Simulation summary

| Formula | Space group | System | Functional | Remark | Result |
|---|---|---|---|---|---|
| cubic Bi$_{2}$Si$_{2}$O$_{7}$ | Fd-3m | - | DFT (r2SCAN) | - | electron effective mass 0.38 m₀ |
| trigonal MgLaCo$_{2}$Sb$_{2}$ | P-3m1 | - | PET-OMat-S (machine-learned potential) | - | lowest optical phonon frequency at Γ (imaginary shown as negative) 97.26 1/cm |
| Hf2TiVO8 | Pmmm | - | SOGGA | doubtful | density of states N(E) averaged over approximately E$_{F}$ ± 0.4 eV 0.293 states/eV per atom |
| rhombohedral TiSn$_{2}$Te$_{6}$ | R-3 | - | DFT (LDA) | - | density of states N(E) averaged over approximately E$_{F}$ ± 0.2 eV 0.768 states/eV per atom |
| tetragonal PdNiInSn | P4mm | ε_[001] = -2.4%, uniaxial | DFT-PBEsol | - | density of states N(E) averaged over approximately E$_{F}$ ± 0.2 eV 0.370 states/eV per atom; mean Fermi velocity ⟨v$_{F}$⟩ 6.703 10⁵ m/s; E(ε) − E(0) 5.129 meV atom⁻¹; uniaxial stress (tension positive) -3.957 GPa |
| cubic NaMoIn$_{2}$F$_{6}$ | Fm-3m | - | MS1 | - | magnetic moment per atom 0.3 μ_B/atom |
| hexagonal yttrium disilicide | - | +2% [0001] uniaxial strain, lateral dimensions fixed | TPSS | - | density of states N(E) averaged over approximately E$_{F}$ ± 0.2 eV 0.570 states/eV per atom; mean Fermi velocity ⟨v$_{F}$⟩ 7.162 10⁵ m/s |
| monoclinic Cu$_{4}$Ag$_{2}$Al$_{9}$ | C2/m | ε_[010] = +1.5%, uniaxial | DFT-PBEsol | - | density of states N(E) averaged over approximately E$_{F}$ ± 0.4 eV 0.324 states/eV per atom; E(ε) − E(0) 1.243 meV atom⁻¹; uniaxial stress (tension positive) 1.444 GPa |